zinc-blende cadmium(II) sulfide, Cl_S defect | r2SCAN with HSE06 band edges + a hydrogenic model with r2SCAN's band mass (remark: this method missed its lab check) | transition level above valence band (+1/0): 2.08 eV | transition level below conduction band (+1/0): 0.03 eV [experimental value: CdS (P63mc): defect level below the conduction band = 32.7 meV (for Cl, donor, S site), defect level below the conduction band = 0.0327 eV (for Cl, donor)]
oxidation of the Si-H bond in the SiGeSn cluster model Si(SiH3)(SnH3)(OH)-H by aqueous peracetic acid, explicit solvation by 3 extra waters, 1 molar etchant, oxidation in more than one elementary step | ωB97M-V/SMD//B3LYP-D4 (remark: this method missed its lab check) | gas-phase electronic part of the Gibbs energy barrier at 25 °C: 68.8 kJ/mol | continuum solvation part of the Gibbs energy barrier at 25 °C: -11.6 kJ/mol | zero-point part of the Gibbs energy barrier at 25 °C: 1.6 kJ/mol | thermal enthalpy part of the Gibbs energy barrier at 25 °C: -1.9 kJ/mol | entropic (-TΔS) part of the Gibbs energy barrier at 25 °C: 58.6 kJ/mol
Ni5Al3 [Cmmm], interstitial Al, with the a axis shorter than b | r2SCAN + transition-state theory with r2SCAN vibrations (remark: this method missed its lab check on diffusion in compounds; its lowest form is Al on Ni's site plus Ni interstitial; a lower path may exist) | log10 of the defect's own diffusion coefficient in cm²/s at 300 °C (along a): -10.4
Si2N2O [Cmc21], C on N's site next to interstitial H, charge -1, spin 1/2, about C1 symmetry, nucleus: H with 1 C at 1.76 Å and 1 Si at 1.80 Å, part of the defect and with the most spin | HSE (remark: this charge is never the stable one) | principal ¹H hyperfine value (smallest in size): 549 MHz | principal ¹H hyperfine value (middle in size): 553 MHz | principal ¹H hyperfine value (largest in size): 589 MHz